Simulation summary

PET-OMat-S (machine-learned potential) run on WTi3Si3Ge [Pm], -1.2% biaxial strain in the (001) plane finished: ΔE vs. the undeformed cell = 3.468 meV atom⁻¹, mean biaxial stress (tension positive) = -2.957 GPa
PBEsol run on AgAlSSe [No. 160], under biaxial strain of -3% in the (0001) plane finished: ΔE vs. the undeformed cell = 11.09 meV atom⁻¹, mean biaxial stress (tension positive) = -2.388 GPa
MACE-MPA-0 (machine-learned potential) run on GeSi3C6 [Cm], -2% biaxial strain in the (001) plane (remark: doubtful: it relaxed to a cell whose proportions differ from the given one's by over 8%) finished: ΔE vs. the undeformed cell = 5.413 meV atom⁻¹, mean biaxial stress (tension positive) = -4.286 GPa
PET-OMat-S (machine-learned potential) run on In2GaS3 [Immm], +1.5% biaxial strain in the (001) plane, other dimensions held finished: ΔE vs. the undeformed cell = 3.432 meV atom⁻¹, mean biaxial stress (tension positive) = 1.591 GPa
LDA run on beta-H2CdO2, under biaxial strain of +0.5% in the (0001) plane finished: ΔE vs. the undeformed cell = 0.244 meV atom⁻¹, mean biaxial stress (tension positive) = 0.805 GPa
PBEsol run on Mg6S4TeSe [P3], -1.2% biaxial strain in the (0001) plane finished: ΔE vs. the undeformed cell = 1.794 meV atom⁻¹, mean biaxial stress (tension positive) = -0.977 GPa
PET-OMat-S+D3(BJ) (machine-learned potential) run on 4H-ZnS [P63mc], +0.8% biaxial strain in the (10-10) plane finished: ΔE vs. the undeformed cell = 0.997 meV atom⁻¹, mean biaxial stress (tension positive) = 1.044 GPa
PBEsol run on SrTiGeO5 [No. 14], under biaxial strain of +2.4% in the (001) plane finished: ΔE vs. the undeformed cell = 9.446 meV atom⁻¹, mean biaxial stress (tension positive) = 4.799 GPa
PBE run on In2GaAlN4 [No. 8], +2% biaxial strain in (001), no Poisson relaxation finished: ΔE vs. the undeformed cell = 10.54 meV atom⁻¹, mean biaxial stress (tension positive) = 6.183 GPa
PET-MAD-S 1.6 (machine-learned potential) run on CsCdI2Br [Pmmm], +1.2% uniaxial strain along [010] finished: ΔE vs. the undeformed cell = 0.658 meV atom⁻¹, axial stress under uniaxial loading (tensile positive) = 0.467 GPa
PET-OMAD-S (machine-learned potential) run on SnGe7 [No. 38], -2% [100] uniaxial strain finished: ΔE vs. the undeformed cell = 2.727 meV atom⁻¹, axial stress under uniaxial loading (tensile positive) = -1.829 GPa
MACE-MPA-0 (machine-learned potential) run on LaIr3Ge2 [P6/mmm], +1.5% uniaxial strain along [1-100] finished: ΔE vs. the undeformed cell = 3.025 meV atom⁻¹, axial stress under uniaxial loading (tensile positive) = 3.581 GPa
PET-OMat-S (machine-learned potential) run on TaNb2C3 [No. 71], -2.25% axial strain along [001] at fixed cross-section finished: ΔE vs. the undeformed cell = 9.326 meV atom⁻¹, axial stress under uniaxial loading (tensile positive) = -12.07 GPa
PET-OMat-S (machine-learned potential) run on TaNbN2 [No. 51], +1% [010] uniaxial strain finished: ΔE vs. the undeformed cell = 1.368 meV atom⁻¹, axial stress under uniaxial loading (tensile positive) = 4.089 GPa
PBEsol run on InAl5N6 [No. 8], under biaxial strain of -1.2% in the (100) plane finished: ΔE vs. the undeformed cell = 3.613 meV atom⁻¹, mean biaxial stress (tension positive) = -4.220 GPa
PET-OMAD-S (machine-learned potential) run on CdHgZn2Te4 [No. 160], +2.25% biaxial strain in (0001), no Poisson relaxation finished: ΔE vs. the undeformed cell = 9.279 meV atom⁻¹, mean biaxial stress (tension positive) = 2.011 GPa
PET-MAD-S 1.6 (machine-learned potential) run on InCu3O2 [No. 3], +2.4% axial strain along [100] at fixed cross-section finished: ΔE vs. the undeformed cell = 2.573 meV atom⁻¹, axial stress under uniaxial loading (tensile positive) = 2.196 GPa
PBE+D3(BJ) run on Ti2CS2 [No. 139], under biaxial strain of -1% in the (001) plane finished: ΔE vs. the undeformed cell = 3.766 meV atom⁻¹, mean biaxial stress (tension positive) = -3.720 GPa
PBEsol run on ZrPtS4, sheet, +2% uniaxial strain in its plane, at right angles to a shortest lattice vector finished: ΔE vs. the undeformed cell = 2.005 meV atom⁻¹, uniaxial stress (tension positive) = 0.965 N/m
PET-OMat-S (machine-learned potential) run on Pb4Ti2Sb2O13 [No. 44], under biaxial strain of +1.5% in the (100) plane finished: ΔE vs. the undeformed cell = 4.469 meV atom⁻¹, mean biaxial stress (tension positive) = 3.292 GPa
PET-MAD-S 1.6 (machine-learned potential) run on NaAgO [I4/mmm], +1% uniaxial strain along [001] finished: ΔE vs. the undeformed cell = 0.409 meV atom⁻¹, axial stress under uniaxial loading (tensile positive) = 0.760 GPa
PET-OMat-S (machine-learned potential) run on LaLuO3 [No. 156], under biaxial strain of -1% in the (0001) plane finished: ΔE vs. the undeformed cell = 2.384 meV atom⁻¹, mean biaxial stress (tension positive) = -2.623 GPa
SevenNet-0 (machine-learned potential) run on Mn2CoNiP2 [No. 11], applied [001]–[010] shear of +4.5% finished: ΔE vs. the undeformed cell = 4.506 meV atom⁻¹, τ_shear = 2.851 GPa
MACE-MPA-0 (machine-learned potential) run on TaWCSi [No. 12], under biaxial strain of -1.2% in the (001) plane finished: ΔE vs. the undeformed cell = 4.980 meV atom⁻¹, mean biaxial stress (tension positive) = -5.211 GPa